Calculated properties

Crystal; Symmetry; Functional; Remark; Electron effective mass [m₀]
trigonal SrNa₂S₂; P3̄m1, no. 164; r²SCAN; -; 0.30
monoclinic AgCuLa₂Zn₂P₄; Cm, no. 8; HSE12; doubtful; 0.33
monoclinic Cu₂SbPS₈; C2, no. 5; r²SCAN+D4; -; 0.98
monoclinic KCsAs₂O₄; C2, no. 5; DFT-LDA; doubtful; 1.18
Ga2Al2As3Sb; C2; optB86b-vdW; -; 0.06
triclinic GaAlIn₂S₄; P1, no. 1; DFT-LDA; -; 0.25
rhombohedral HgCs₂Rb₂P₂; R3̄m, no. 166; GGA-PBEsol; -; 0.28
hexagonal LaKSe₂; P6₃/mmc, no. 194; WC; -; 0.70
Ca2GaSbO6; I4/m; GGA-PBEsol; -; 0.34
ScGaAl2N4; P-42m; AM05; -; 0.32
CsSnCl2Br; Cm; HSE; -; 0.37
orthorhombic ordered Ga₀.₈Al₀.₂P; Imm2, no. 44; r²SCAN; doubtful; 0.34
tetragonal AlIn₂ScN₄; I4̄, no. 82; AM05; -; 0.33
In3Ga2N5; R3m; r²SCAN; -; 0.05
orthorhombic MgLi₂Br₂Cl₂; Cmmm, no. 65; r²SCAN+D3(BJ)-ATM; -; 0.34
cubic ZrCa₆S₈; Fm3̄m, no. 225; MS-B86bl; -; 0.76
tetragonal PoGa₂Se₄; I4/m, no. 87; TASK; -; 0.36
orthorhombic AlGa₂ScN₄; Pmm2, no. 25; N12; -; 0.32
tetragonal InAgGeO₄; I4̄, no. 82; AM05; -; 0.27
trigonal Ga₂CdGeO₆; P3̄m1, no. 164; TASK; -; 0.40
orthorhombic Zr₂SrBaO₆; Imm2, no. 44; LMBJ; -; 0.77
tetragonal MgCu₂I₄; I4̄2m, no. 121; HSE; -; 0.25
trigonal RhK₂O₂F; P3̄m1, no. 164; HSE; -; 2.59
orthorhombic NbTaRb₂S₆; Imm2, no. 44; HISS+SOC; doubtful; 0.85
tetragonal Sr₂SiO₄; I4/mmm, no. 139; GGA-PBEsol; -; 0.53
orthorhombic K₄H₃Br; Pmmm, no. 47; DFT-LDA; -; 0.49
rhombohedral BiCaBaSbO₆; R3, no. 146; r²SCAN; -; 0.47
rhombohedral AuAg₃O₂; R3̄m, no. 166; r²SCAN; -; 1.10
rhombohedral MgCaSe₂; R3m, no. 160; r²SCAN; -; 0.80
tetragonal MoBaO₄; I4₁/amd, no. 141; LMBJ; -; 2.07
monoclinic ScYLi₂SeS₃; Pm, no. 6; EV93; doubtful; 0.62
tetragonal ordered Na₀.₅Li₁.₅Se; P4̄m2, no. 115; r²SCAN; doubtful; 0.42